Simulation summary

SrRuIrO6 in P312 | r2SCAN (remark: doubtful) | shear modulus (Hill average): 40.09 GPa | Young's modulus (Hill average): 106.4 GPa | elastic constant C11: 225.1 GPa | elastic constant C12: 135.7 GPa | elastic constant C13: 60.92 GPa | elastic constant C33: 95.08 GPa
cubic ordered AgBr₀.₇₅I₀.₂₅ in Pm3̄m | PBEsol | energy of formation: -0.36 eV/atom
monoclinic Cu₃NCl₂I in Pm | AM05 | density of states within about 0.2 eV of the Fermi level: 0.772 states/eV per atom | spin polarisation near the Fermi level: -6.53 % | largest spin moment on one atom: 0.255 μB
tetragonal Ga₆As₅Sb in P4̄m2 | r2SCAN (remark: without LO-TO splitting) | top optical phonon: 276 cm-1
monoclinic Pt-Pd-Co-Ni compound Pt₂Pd₂Co₃Ni in C2/m | EAM (force field) | shear modulus (Hill average): 63.31 GPa | Young's modulus (Hill average): 173.0 GPa | highest zone-centre vibration of the computed cell: 275.6 cm⁻¹ | Poisson's ratio (Hill average): 0.366 | longitudinal speed of sound in a polycrystal: 4.720 km/s | transverse speed of sound in a polycrystal: 2.167 km/s
cubic Sc-Hf-Ir-Pd compound ScHfIrPd in F4̄3m | MACE-MPA-0 (machine-learned potential) | longitudinal speed of sound in a polycrystal: 4.080 km/s | transverse speed of sound in a polycrystal: 1.701 km/s | elastic Debye temperature: 219.7 K
tetragonal NiSiP₂ in P4̄m2 | r2SCAN | density of states within about 0.2 eV of the Fermi level: 0.394 states/eV per atom | mean Fermi velocity: 5.241 10⁵ m/s | Drude plasma energy (mean over directions): 4.339 eV | Drude plasma energy (in the basal plane): 4.612 eV | Drude plasma energy (along c): 3.733 eV | resistivity times mean free path, ρλ (mean over directions): 14.98 10⁻¹⁶ Ω m²
Mg2YAg in F-43m | optPBE-vdW | density of states within about 0.2 eV of the Fermi level: 0.639 states/eV per atom | mean Fermi velocity: 4.207 10⁵ m/s | shear modulus (Hill average): 21.21 GPa | Young's modulus (Hill average): 55.92 GPa | elastic constant C11: 65.46 GPa | elastic constant C12: 44.18 GPa
orthorhombic Sr-Ga-Sn-Pb compound Sr₃Ga₂SnPb in Imm2 | r2SCAN | density: 5.500 g/cm³ | mean distance to the nearest neighbour: 2.957 Å | lattice constant a: 4.501 Å | lattice constant b: 4.948 Å | lattice constant c: 19.75 Å | mean distance from the Pb site to its 2 nearest neighbours: 2.775 Å
CrMoCo8 in P4/m | PET-OMat-S (machine-learned potential) | lowest optical phonon at the zone centre (negative if imaginary): 146.7 cm⁻¹
tetragonal Nb-W-Zn compound Nb₆WZn in I4/mmm | SG4 | density of states within about 0.2 eV of the Fermi level: 1.070 states/eV per atom
monoclinic NaAl₂S₃I in Cm | PET-MAD-S 1.6 (machine-learned potential) (remark: without LO-TO splitting) | top optical phonon: 485 cm-1